First-principles data

When ZnSnO2 (P4/nmm) ((2,2) superlattice) is calculated with PBE+D3(BJ), the hole mass (harmonic mean over directions) is 0.671 m_e.

We ran PBEsol on PtPdGeSi (Pm) and found that its formation energy is -0.60 eV/atom.

We ran PBEsol+SOC on hexagonal close-packed lutetium and found that its density of states within about 0.4 eV of the Fermi level is 1.528 states/eV per atom.

We ran rev-vdW-DF2 on SnGe3S2Te2 (Pm) and found that its density is 5.253 g/cm³, its mean distance to the nearest neighbour is 2.554 Å, its lattice constant a is 4.440 Å, its lattice constant b is 4.044 Å, its lattice constant c is 11.55 Å and its β of the conventional cell is 90.76 °.

We ran rSCAN on an atomically thin sheet of VSSe (bilayer, 180° twist, Se on top of V) and found that its density of states within about 0.2 eV of the Fermi level is 0.345 states/eV per atom, its spin polarisation near the Fermi level is 5.26 % and its largest spin moment on one atom is 1.015 μB.

We ran SevenNet-0 (machine-learned potential) on SnPbGeSi (P-4m2) ((2,2) superlattice) and found that its formation energy is 0.27 eV/atom.

In experiments on BaAl4 (I4/mmm), the formation enthalpy is -28 kcal/mol (298 K). When BaAl4 (I4/mmm) is calculated with PBEsol, the formation energy is -0.25 eV/atom.

When ZrSnS2TeSe (P3m1) ((2,2) superlattice) is calculated with PBE+D3(BJ), the density of states within about 0.4 eV of the Fermi level is 0.217 states/eV per atom.

We ran r2SCAN on Rb2Li2SeS (P21/m) (2 + 2 superlattice) and found that its volume is 25.0 Å³/atom.

When Hf2Zr2NbVN6 (P3m1) (1 + 1 superlattice) is calculated with PBEsol (remark: not the ground state; doubtful: it includes the strain energy of another functional's geometry), the formation energy is -1.69 eV/atom.

When In3PSb2 (P3m1) is calculated with rVV10, the density of states within about 0.4 eV of the Fermi level is 0.073 states/eV per atom.

When LuZr (P-3m1) ((2,2) superlattice) is calculated with PBE, the density of states within about 0.4 eV of the Fermi level is 1.298 states/eV per atom.

When ScNbRuFe (P4mm) is calculated with r2SCAN, the density of states within about 0.4 eV of the Fermi level is 0.444 states/eV per atom and the spin polarisation near the Fermi level is 23.43 %.

We ran rev-vdW-DF2 on an atomically thin sheet of lead selenide (PbSe) and found that its calculated band gap is 1.91 eV.

When Fe4CoCuNi2 (P4/mmm) (1 + 1 superlattice) is calculated with MACE-MPA-0 (machine-learned potential), the volume is 11.6 Å³/atom.

When an atomically thin sheet of MoSTe (bilayer, parallel stacking, S above a hollow site) is calculated with MACE-MPA-0+D3(BJ) (machine-learned potential), the binding energy of the two layers is 0.495 J/m².

When an atomically thin sheet of gallium selenide (GaSe) (bilayer, parallel stacking, Se over Ga) is calculated with rev-vdW-DF2 (remark: doubtful: differences from other cells or methods may come from unequal k-meshes, smearings or other settings), the binding energy of the two layers is 0.237 J/m².

When Na4SiGeO6 (Cm) (1 + 1 superlattice) is calculated with MACE-MPA-0 (machine-learned potential), the volume is 13.9 Å³/atom.

We ran PET-OMat-S (machine-learned potential) on Hf4CN3 (C2/m) and found that its elastic Debye temperature is 486.0 K.

We ran PBE+D3(BJ) on a sheet of PtSe2 and found that its ionization potential is 5.65 eV.

When AlGaSb2 (P3m1) ((3,3) superlattice) is calculated with r2SCAN, the volume is 29.2 Å³/atom.

When Mg2PI (R3m) is calculated with WC (remark: doubtful), the hole mass (harmonic mean over directions) is 0.419 m_e.

We ran BLYP on CuGaSeS (I212121) ((3,3) superlattice) and found that its electron effective mass is 0.06 m_e.

We ran MACE-MPA-0+D3(BJ) (machine-learned potential) on HfZrCl8 (P-1) ((2,2) superlattice) and found that its bulk modulus is 14 GPa.